Calculated properties

r²SCAN gives LaNi2In2 [C2/m] a density of 7.86 g/cm³, an energy above competing phases of -5 meV/atom, a cohesive energy of 4.06 eV/atom and a states at Fermi level of 0.56 per eV per atom.

r²SCAN predicts that Li2NNi2 [P4/mmm] has a density of 4.54 g/cm³, an energy above competing phases of 55 meV/atom, a cohesive energy of 3.72 eV/atom and a states at Fermi level of 0.39 per eV per atom.

r2SCAN+rVV10 predicts that NdNiBr [P-3m1] has a density of 6.19 g/cm³ and an energy above competing phases of 13 meV/atom.

r²SCAN gives AcSb [Fm-3m] a density of 7.35 g/cm³, an energy above competing phases of -356 meV/atom and a cohesive energy of 4.55 eV/atom.

r2SCAN+rVV10 gives CsF4IO [Pnma] a density of 4.31 g/cm³, an energy above competing phases of -53 meV/atom and a cohesive energy of 3.18 eV/atom.

r2SCAN+rVV10 gives Ti3SnO8 [Cmmm] a density of 5.02 g/cm³, an energy above competing phases of 31 meV/atom and a cohesive energy of 6.41 eV/atom.

r2SCAN+U predicts that α′-NaO5V2 has a density of 3.49 g/cm³ and an energy above competing phases of -4 meV/atom. Measurements on NaO5V2 (α', Pmn21) find a density of 3.47 g/cm³ (X-ray density from lattice constants).

r²SCAN gives Y3InO6 [R-3] a density of 5.48 g/cm³, an energy above competing phases of 9 meV/atom and a cohesive energy of 6.54 eV/atom.